Simulation summary

W$_4$S$_3$Se$_5$ (space group P3m1, no. 156), P3m1 ordering, 15% unlike pairs by PBE+D3(BJ) => energy relative to the P3m1 ordering with 30% unlike pairs 2.146 meV/atom